Computed values

[DFT-r2SCAN] ScPt2Zn (space group I4/mmm): C11 = 232 GPa, C12 = 151 GPa, C13 = 138 GPa, C33 = 250 GPa, C44 = 85.1 GPa, C66 = 117 GPa